First-principles data

(010) Nb<sub>3</sub>As<sub>2</sub>P surface (Imm2), 5.1-Å-thick slab by DFT (PBEsol) -> E<sub>vac</sub> − E<sub>F</sub> 4.6 eV